At the MACE-MPA-0 (machine-learned potential) level, SnCo₇ [Fm3̄m] shows a formation energy of 0.14 eV per atom.

At the DFT-PBEsol level, InCuMg₂S₄ [I4̄2m] shows a conduction-band effective mass of 0.18 m_0.